First-principles data

[r2SCAN+rVV10] Sr2AgTe3 (space group Cmcm): maximum ρλ over the transport axes = 69.3 ×10⁻¹⁶ Ω m²